Computed values

Crystal  Symmetry  System  Theory  Remark  Result
ScLa2Y  #119  -  PBEsol  -  softest optical mode frequency at q = 0 (negative if unstable) 53.82 1/cm
SnGe  C2/m  at 4 GPa  r²SCAN  without LO-TO splitting  highest optical phonon frequency at Γ 288 1/cm
Cu2Al2Se3Te  C2  -  PBEsol  -  hole conductivity effective mass (directional harmonic mean) 0.274 m₀; isotropic shear modulus μ (Hill approximation) 28.37 GPa; aggregate Young's modulus Y (VRH) 74.80 GPa; Poisson's ratio νH in the Hill approximation 0.319; longitudinal sound velocity vl (polycrystalline) 4.608 km/s
TiAg  #51  -  MS-B86bl  -  density of electronic states g(E) within roughly 0.2 eV on either side of the Fermi level 0.780 states/eV per atom; average band velocity magnitude at EF 3.681 10⁵ m/s; spin polarisation in the vicinity of the Fermi level 0.23 %; largest atomic spin magnetic moment 1.009 Bohr magnetons